{"compound": "cubic quadruple perovskite CaMn7O12", "system": "fluorine dopant on an oxygen site (F(O)), F doping level: 4.17%", "method": "DFT (r2SCAN)", "remark": "not the ground state", "a-axis length [Å]": 7.393, "average bond length at the dopant site (3 nearest neighbors) [Å]": 2.055, "ΔV/V (per-atom volumes) [%]": 1.436}
{"compound": "KNaSr2Cl6", "space_group": "R3", "system": "Rb substituting for K, 1 in 4", "method": "DFT (r2SCAN)", "a-axis length [Å]": 7.452, "cell length c [Å]": 19.61, "average bond length at the dopant site (6 nearest neighbors) [Å]": 3.250, "ΔV/V (per-atom volumes) [%]": 0.881}
{"compound": "Ru2Si", "space_group": "Pnma", "system": "Pd substituting for Ru (site 2 of 2), 1 in 16", "method": "DFT (r2SCAN)", "a-axis length [Å]": 5.300, "lattice constant b [Å]": 3.990, "cell length c [Å]": 7.402, "average bond length at the dopant site (13 nearest neighbors) [Å]": 2.714, "ΔV/V (per-atom volumes) [%]": 0.460}
{"compound": "baddeleyite-type TiO2", "space_group": "#14", "system": "tin dopant on a titanium site (Sn(Ti)), 1/8 substitution", "method": "hybrid DFT (HSE06)", "a-axis length [Å]": 4.849, "lattice constant b [Å]": 4.856, "cell length c [Å]": 5.121, "average bond length at the dopant site (7 nearest neighbors) [Å]": 2.097, "ΔV/V (per-atom volumes) [%]": 3.378}
{"compound": "Ag3Zn3Al", "space_group": "#176", "method": "DFT (r2SCAN)", "a-axis length [Å]": 7.486, "cell length c [Å]": 4.477}
{"compound": "Zr6MnSn2", "space_group": "P-62m", "method": "DFT (r2SCAN)", "a-axis length [Å]": 7.998, "cell length c [Å]": 3.492, "ρ [g/cc]": 7.208, "nearest-neighbor distance averaged over all atoms [Å]": 2.836, "mean nearest-neighbour (NN) distance of tin for a coordination number of 11 [Å]": 3.130}
{"compound": "Ba3Lu2O6", "space_group": "#139", "method": "hybrid DFT (HSE06)", "a-axis length [Å]": 4.303, "cell length c [Å]": 21.42, "ρ [g/cc]": 7.183, "nearest-neighbor distance averaged over all atoms [Å]": 2.264, "smallest interatomic separation [Å]": 2.067}
{"compound": "CaAuCu4", "space_group": "#216", "method": "DFT (r2SCAN)", "a-axis length [Å]": 7.094}
{"compound": "L12 Ni3Ge", "method": "DFT (r2SCAN)", "a-axis length [Å]": 3.533, "observed": "a = 3.57 Å (ordered Cu3Au type)"}
{"compound": "HgZn5S3Te3", "space_group": "#156", "method": "DFT (r2SCAN)", "a-axis length [Å]": 4.106, "cell length c [Å]": 20.51}
{"compound": "AgRbCsSb", "space_group": "P2_1/m, no. 11", "system": "potassium substitutional on rubidium, 1 in every 8 substituted", "method": "DFT (r2SCAN)", "a-axis length [Å]": 6.674, "lattice constant b [Å]": 6.624, "cell length c [Å]": 7.539, "average bond length at the dopant site (15 nearest neighbors) [Å]": 4.143, "ΔV/V (per-atom volumes) [%]": -0.683}
{"compound": "Sc3Ru2Ni", "space_group": "P4/mmm", "system": "Zn substituting for Ni, 1 in 4", "method": "DFT (r2SCAN)", "a-axis length [Å]": 3.221, "cell length c [Å]": 9.423, "average bond length at the dopant site (14 nearest neighbors) [Å]": 2.969, "ΔV/V (per-atom volumes) [%]": 1.489}
{"compound": "ScNi2Cu4", "space_group": "#139", "system": "tantalum dopant on a scandium site (Ta(Sc)), 1/4 substitution", "method": "DFT (r2SCAN)", "a-axis length [Å]": 6.086, "cell length c [Å]": 4.694, "average bond length at the dopant site (20 nearest neighbors) [Å]": 2.969, "ΔV/V (per-atom volumes) [%]": -1.020}
{"compound": "MgNi4Sb", "space_group": "F-43m", "system": "Ag substituting for Mg, 1 in 4", "method": "DFT (r2SCAN)", "a-axis length [Å]": 6.814, "average bond length at the dopant site (16 nearest neighbors) [Å]": 2.863, "ΔV/V (per-atom volumes) [%]": 0.322}
{"compound": "Ga8TeSe3S4", "space_group": "#1", "system": "phosphorus dopant on a selenium site (P(Se)) (site 2 of 3), 1/6 substitution", "method": "r2SCAN+D3(BJ)", "a-axis length [Å]": 3.725, "lattice constant b [Å]": 6.429, "cell length c [Å]": 16.07, "average bond length at the dopant site (3 nearest neighbors) [Å]": 2.300, "ΔV/V (per-atom volumes) [%]": -1.913}
{"compound": "stannite Cu2ZnSiTe4", "system": "germanium dopant on a zinc site (Ge(Zn)), 1/4 substitution", "method": "DFT (r2SCAN)", "a-axis length [Å]": 6.042, "cell length c [Å]": 11.86, "average bond length at the dopant site (4 nearest neighbors) [Å]": 2.864, "ΔV/V (per-atom volumes) [%]": 1.808}